DFT results

orthorhombic CuGaSTe (I2_12_12_1) / DFT-r2SCAN / theoretical density 5.346 g/cm³ / nearest-neighbor distance averaged over all atoms 2.398 Å / a 5.655 Å / unit-cell parameter b 5.715 Å / cell parameter along the c axis 11.26 Å / average distance from the Ga site to its 4 nearest neighbors 2.474 Å
MoWOF8 (Cm) / r2SCAN+rVV10 / theoretical density 4.540 g/cm³ / nearest-neighbor distance averaged over all atoms 1.855 Å / unit-cell parameter b 8.709 Å / cell parameter along the c axis 6.544 Å / W–neighbour distance averaged over the 6 closest atoms 1.879 Å / Mo–neighbour distance averaged over the 6 closest atoms 1.970 Å
orthorhombic As2In3N (Cmc2_1) / DFT-r2SCAN / theoretical density 6.049 g/cm³ / nearest-neighbor distance averaged over all atoms 2.336 Å / a 12.20 Å / unit-cell parameter b 6.957 Å / cell parameter along the c axis 6.578 Å / N–neighbour distance averaged over the 4 closest atoms 2.190 Å
CaPd2GeSi (I4mm) / DFT-r2SCAN / theoretical density 6.528 g/cm³ / nearest-neighbor distance averaged over all atoms 2.588 Å / a 4.232 Å / cell parameter along the c axis 10.04 Å / average distance from the Pd site to its 4 nearest neighbors 2.480 Å
Zr2RhNiCu2Al2 (P-4m2) / DFT-r2SCAN / theoretical density 7.292 g/cm³ / nearest-neighbor distance averaged over all atoms 2.671 Å / a 4.388 Å / cell parameter along the c axis 6.211 Å / average distance from the Zr site to its 14 nearest neighbors 2.866 Å
orthorhombic AsBi3Nb2Ta2 (Pmm2) / DFT-r2SCAN / theoretical density 11.99 g/cm³ / nearest-neighbor distance averaged over all atoms 2.776 Å / a 3.681 Å / unit-cell parameter b 3.724 Å / cell parameter along the c axis 12.62 Å / average distance from the Bi site to its 6 nearest neighbors 2.857 Å
hexagonal AuBaIn (P-6m2) / DFT-r2SCAN / theoretical density 7.957 g/cm³ / nearest-neighbor distance averaged over all atoms 3.090 Å / a 4.894 Å / cell parameter along the c axis 4.518 Å / average distance from the Au site to its 3 nearest neighbors 2.826 Å
tetragonal NbPd2Ti (P4/mmm) / DFT-r2SCAN / theoretical density 9.360 g/cm³ / nearest-neighbor distance averaged over all atoms 2.799 Å / a 3.958 Å / cell parameter along the c axis 4.005 Å / average distance from the Ti site to its 12 nearest neighbors 2.810 Å